DFT results

## AlIn2P2As [P3m1], (11-20) slab, slab thickness = 6.2 Å
HSE06@PBE results
calculated VBM–CBM gap: 1.26 eV

## BaSrF2Cl2 [Imma]
GGA-PBEsol results
calculated VBM–CBM gap: 5.51 eV

## rock-salt GaN
mBJ results
calculated VBM–CBM gap: 2.28 eV
experiment: GaN (P63mc): band gap 3.4 eV (bulk)

## AlIn4P3Sb2 [Cm]
GGA-PBEsol results
calculated VBM–CBM gap: 0.00 eV

## Sn3SSeTe [P3m1]
r²SCAN results
calculated VBM–CBM gap: 0.30 eV

## AlN [Fm-3m], (110) surface, 21.5 Å film
HSE results
calculated VBM–CBM gap: 2.42 eV
experiment: bulk AlN (phase not stated): band gap 6.28 eV (5 K, direct, optical absorption)

## Zn2CdO3 [Cm]
HSE results
calculated VBM–CBM gap: 1.73 eV

## ordered In0.4Al0.6P [Imm2], (100) slab, slab thickness = 4.0 Å
HSE06@PBE results
calculated VBM–CBM gap: 2.81 eV

## BiSbSeTe2 [P2/m], 2D form, 2L
HSE results
calculated VBM–CBM gap: 0.69 eV

## CrAgS2 [R3m], (11-20) slab, slab thickness = 3.5 Å
DFT-LDA results
calculated VBM–CBM gap: 0.00 eV

## Ti2PbCaO6 [Pmm2]
WC results
calculated VBM–CBM gap: 2.36 eV

## rhombohedral SbI3 [R-3]
HSE results
calculated VBM–CBM gap: 2.56 eV
experiment: band gap 2.3 eV